Compound	Case	Method	Remark	Smallest bond length d(Ir–Ir) [Å]	Longest Ir–Ir bond [Å]	Substrate–adsorbate bond distance d(Ir–N) [Å]
O-covered Ir(111) (0.25 ML, fcc sites, 2×2)	surface Ir atom (bonded to 9 Ir, and to N of the adsorbate; 1.1 Å below the adsorbate-free surface's top heavy atom) beside intact adsorbed trisilylamine, surface coverage 0.98 nm⁻²	r²SCAN+rVV10	at best metastable, as a reacted form is lower	2.73	2.80	2.37